* Cd2Mn2SeTe3 [No. 156], +0.5% strain applied along the [1-100] axis: DFT-PBE mean transverse normal strain -0.182 %
* ordered Mg0.5Zn0.5O [No. 156], -2% strain applied along the [0001] axis: DFT-PBEsol mean transverse normal strain 0.647 %
* 2H-CuAlO2, -3% strain applied along the [0001] axis: DFT-PBEsol (remark: doubtful) mean transverse normal strain 0.909 %
* ordered Sc0.5In0.5N [No. 123], +2.4% strain applied along the [110] axis: DFT-PBE mean transverse normal strain -0.650 %